r²SCAN+rVV10 run on Bi12GaO20 [I23], (110) surface finished: workfunction = 5.2 eV
RPBE run on Ni2HfSb [P63/mmc], (10-12) surface, slab: large finished: DFT (RPBE) adsorption energy for H* = -0.38 eV, DFT (RPBE) adsorption energy for S* = -1.86 eV, ΔE_H* − ΔE_S* (RPBE) = 1.48 eV
derived from HSE06, and from the study of self-trapping (r²SCAN+rVV10, with the carrier's self-interaction removed), with any spin-orbit correction run on Cs3(SeH)Se [P21/c] finished: calculated Eg (incl. any SOC shift) − STH level depth = 2.10 eV
r²SCAN+rVV10 run on rhombohedral Mg3In2Se6 [No. 166] finished: modulus of rigidity (G) = 20 GPa, modulus of elasticity in tension = 52 GPa
r²SCAN run on Ba2MoO3F4 [Cc] finished: density ρ = 5.25 g/cm³, formation energy with respect to competing phases = -28 meV atom⁻¹, cohesive energy = 5.54 eV per atom
r²SCAN run on orthorhombic GdPtGa2 [No. 63] finished: volume = 19 Å^3/atom
r²SCAN run on trigonal Rb3ScV2O8 [No. 164], (01-11) surface finished: surface formation energy = 0.5 J/m²
r²SCAN run on Mn3Fe [P1], (010) surface finished: surface formation energy = 2.0 J/m²
r²SCAN run on Fe8Co2Si [C2/m], (10-1) surface finished: surface formation energy = 2.4 J/m²
r²SCAN run on Ta4Co4Si7 [I4/mmm] (remark: the magnetic order is undecided) finished: max. atomic moment = 0.18 μB, magnetization = 0.00 T, modulus of the electron spin polarization P(EF) = 0.00 %, magnetic energy difference ΔE = E_other − EFM (lowest-energy other order) = -1 meV per magnetic atom
r²SCAN run on monoclinic HfSe2S [No. 11] finished: formation enthalpy = -1.3 eV per atom
r²SCAN run on tetragonal Ta11Ir4 [No. 136] finished: density ρ = 18.00 g/cm³, formation energy with respect to competing phases = 31 meV atom⁻¹, cohesive energy = 8.25 eV per atom, electronic density of states at the Fermi level N(EF) = 0.54 per eV per atom